formula  symmetry  functional  remark  energy of mixing from GeS2 and SiS2 in the P42/nmc structure [meV/atom]
ordered Si0.5Ge0.5S2  I4_1/a  HISS+SOC  doubtful: it includes the strain energy of another functional's geometry  -4.713